First-principles data

compound, symmetry, case, functional, E_vac − EF [eV]
Sn3VSSe7, "Cm, no. 8", "atomically thin sheet, 1-layer-thick film", DFT (LDA), 5.74